{"formula": "2H-SnS₂", "sg": "#164", "case": "-1.5% (0001) biaxial strain", "xc": "rev-vdW-DF2", "E(ε) − E(0) [meV/atom]": 4.877, "average of the two in-plane principal stresses (tension taken as positive) [GPa]": -2.249}
{"formula": "B2NP", "sg": "R3m", "case": "-0.75% biaxial strain in the (0001) plane", "xc": "r2SCAN meta-GGA", "E(ε) − E(0) [meV/atom]": 1.694, "average of the two in-plane principal stresses (tension taken as positive) [GPa]": -4.187}
{"formula": "BaMgZrSe4", "sg": "P4/nbm", "case": "+1.6% biaxial strain in the (001) plane", "xc": "PET-OMat-S (machine-learned potential)", "E(ε) − E(0) [meV/atom]": 2.370, "average of the two in-plane principal stresses (tension taken as positive) [GPa]": 0.695}
{"formula": "BiSbO3", "sg": "Pna21", "case": "+3% uniaxial strain along [100]", "xc": "DFT (PBEsol)", "E(ε) − E(0) [meV/atom]": 2.943, "uniaxial stress (+ tensile, − compressive) [GPa]": 1.873}
{"formula": "CoAs2", "sg": "P21/c", "case": "+1% uniaxial strain along [010]", "xc": "PET-OMat-S (machine-learned potential)", "E(ε) − E(0) [meV/atom]": 1.249, "uniaxial stress (+ tensile, − compressive) [GPa]": 2.578}
{"formula": "cuprite (Cu₂O)", "case": "-1.5% (111) biaxial strain", "xc": "PET-MAD-S 1.6 (machine-learned potential)", "E(ε) − E(0) [meV/atom]": 0.497, "average of the two in-plane principal stresses (tension taken as positive) [GPa]": -0.441}
{"formula": "Heusler FeCo2Ge", "sg": "Fm-3m", "case": "+1.6% uniaxial strain along [111], other dimensions held", "xc": "MACE-MPA-0 (machine-learned potential)", "E(ε) − E(0) [meV/atom]": 3.598, "uniaxial stress (+ tensile, − compressive) [GPa]": 5.947}
{"formula": "CdS", "sg": "R3m", "case": "+2.25% biaxial strain in the (0001) plane, other dimensions held", "xc": "MACE-MPA-0 (machine-learned potential)", "E(ε) − E(0) [meV/atom]": 9.153, "average of the two in-plane principal stresses (tension taken as positive) [GPa]": 2.359}
{"formula": "scheelite ZrGeO₄", "case": "-1.6% (100) biaxial strain", "xc": "PET-OMAD-S (machine-learned potential)", "E(ε) − E(0) [meV/atom]": 6.178, "average of the two in-plane principal stresses (tension taken as positive) [GPa]": -6.107}
{"formula": "Y₂AlN₃", "sg": "#71", "case": "+2.4% biaxial strain parallel to (010), zero out-of-plane strain", "xc": "r2SCAN meta-GGA", "E(ε) − E(0) [meV/atom]": 19.77, "average of the two in-plane principal stresses (tension taken as positive) [GPa]": 9.556}
{"formula": "In₃Ga₃Sb₂P₄", "sg": "#8", "case": "+0.8% (001) biaxial strain", "xc": "r2SCAN meta-GGA", "E(ε) − E(0) [meV/atom]": 1.197, "average of the two in-plane principal stresses (tension taken as positive) [GPa]": 0.927}
{"formula": "TaRh₂B₄", "sg": "#71", "case": "+1.5% [001] uniaxial strain, lateral dimensions fixed", "xc": "SevenNet-0 (machine-learned potential)", "remark": "doubtful: it relaxed to a cell whose proportions differ from the given one's by over 8%", "E(ε) − E(0) [meV/atom]": 2.782, "uniaxial stress (+ tensile, − compressive) [GPa]": 5.966}
{"formula": "zinc-blende CdSe", "sg": "F-43m", "case": "+1.5% uniaxial strain along [110]", "xc": "optB86b-vdW", "E(ε) − E(0) [meV/atom]": 0.774, "uniaxial stress (+ tensile, − compressive) [GPa]": 0.572}
{"formula": "YNbO₄", "sg": "#13", "case": "uniaxial strain ε = +1.2% along [100]", "xc": "r2SCAN meta-GGA", "E(ε) − E(0) [meV/atom]": 1.340, "uniaxial stress (+ tensile, − compressive) [GPa]": 2.950}
{"formula": "Mg4ZnS2Se3", "sg": "Imm2", "case": "+1.5% biaxial strain in the (001) plane, other dimensions held", "xc": "PET-MAD-S 1.6 (machine-learned potential)", "E(ε) − E(0) [meV/atom]": 3.843, "average of the two in-plane principal stresses (tension taken as positive) [GPa]": 1.653}
{"formula": "CuBC₄N₄", "sg": "#215", "case": "-2.4% (001) biaxial strain", "xc": "r2SCAN+D4", "E(ε) − E(0) [meV/atom]": 1.225, "average of the two in-plane principal stresses (tension taken as positive) [GPa]": -0.518}
{"formula": "CdZnSSe", "sg": "#156", "case": "-0.8% (0001) biaxial strain", "xc": "DFT (PBEsol)", "E(ε) − E(0) [meV/atom]": 1.039, "average of the two in-plane principal stresses (tension taken as positive) [GPa]": -0.891}
{"formula": "ScGaN2", "sg": "Cm", "case": "-1% uniaxial strain along [010]", "xc": "r2SCAN meta-GGA", "E(ε) − E(0) [meV/atom]": 0.778, "uniaxial stress (+ tensile, − compressive) [GPa]": -2.043}
{"formula": "delafossite LaCuO₂", "case": "uniaxial strain ε = +1% along [112̄0]", "xc": "WC", "E(ε) − E(0) [meV/atom]": 0.643, "uniaxial stress (+ tensile, − compressive) [GPa]": 1.247}
{"formula": "B2PAs", "sg": "P-4m2", "case": "+0.75% biaxial strain in the (100) plane", "xc": "DFT (PBEsol)", "E(ε) − E(0) [meV/atom]": 1.726, "average of the two in-plane principal stresses (tension taken as positive) [GPa]": 2.913}
{"formula": "cubic BaSi₂", "case": "-1.2% (001) biaxial strain", "xc": "r2SCAN meta-GGA", "E(ε) − E(0) [meV/atom]": 2.359, "average of the two in-plane principal stresses (tension taken as positive) [GPa]": -1.250}
{"formula": "Li₃ClI₂", "sg": "#44", "case": "+1.5% biaxial strain parallel to (001), zero out-of-plane strain", "xc": "WC", "E(ε) − E(0) [meV/atom]": 1.602, "average of the two in-plane principal stresses (tension taken as positive) [GPa]": 0.592}
{"formula": "SrPb₃S₄", "sg": "#166", "case": "uniaxial strain ε = +1% along [11̄00]", "xc": "mBEEF", "E(ε) − E(0) [meV/atom]": 0.525, "uniaxial stress (+ tensile, − compressive) [GPa]": 0.692}
{"formula": "SC16 GaAs", "case": "+2.25% biaxial strain parallel to (111), zero out-of-plane strain", "xc": "r2SCAN meta-GGA", "E(ε) − E(0) [meV/atom]": 10.62, "average of the two in-plane principal stresses (tension taken as positive) [GPa]": 3.410}
{"formula": "GeZr2S3Se3", "sg": "P3m1", "case": "+1.5% biaxial strain in the (10-10) plane", "xc": "r2SCAN+rVV10", "E(ε) − E(0) [meV/atom]": 2.537, "average of the two in-plane principal stresses (tension taken as positive) [GPa]": 1.121}
{"formula": "Si", "sg": "Ia-3", "case": "-3% biaxial strain in the (001) plane", "xc": "spline MEAM (force field)", "E(ε) − E(0) [meV/atom]": 26.20, "average of the two in-plane principal stresses (tension taken as positive) [GPa]": -7.769}
{"formula": "chalcopyrite ZnSiP₂", "sg": "#122", "case": "+1% (001) biaxial strain", "xc": "SOGGA11", "E(ε) − E(0) [meV/atom]": 1.166, "average of the two in-plane principal stresses (tension taken as positive) [GPa]": 1.065}
{"formula": "YRuCu", "sg": "#74", "case": "+2% biaxial strain parallel to (001), zero out-of-plane strain", "xc": "PET-OMat-S (machine-learned potential)", "E(ε) − E(0) [meV/atom]": 11.40, "average of the two in-plane principal stresses (tension taken as positive) [GPa]": 5.065}
{"formula": "cubic double perovskite Sr₂AlTaO₆", "case": "uniaxial strain ε = -1.2% along [001]", "xc": "PET-OMat-S (machine-learned potential)", "E(ε) − E(0) [meV/atom]": 1.306, "uniaxial stress (+ tensile, − compressive) [GPa]": -2.906}
{"formula": "hexagonal HgO", "case": "+4.5% biaxial strain parallel to (112̄0), zero out-of-plane strain", "xc": "BLYP+D3(BJ)", "E(ε) − E(0) [meV/atom]": 15.79, "average of the two in-plane principal stresses (tension taken as positive) [GPa]": 2.883}
{"formula": "SnGe₃", "sg": "#160", "case": "+0.5% (0001) biaxial strain", "xc": "PET-OMAD-S (machine-learned potential)", "E(ε) − E(0) [meV/atom]": 0.435, "average of the two in-plane principal stresses (tension taken as positive) [GPa]": 0.542}
{"formula": "Sr₃PbSe₄", "sg": "#123", "case": "+1% (001) biaxial strain", "xc": "DFT (PBEsol)", "E(ε) − E(0) [meV/atom]": 2.197, "average of the two in-plane principal stresses (tension taken as positive) [GPa]": 1.163}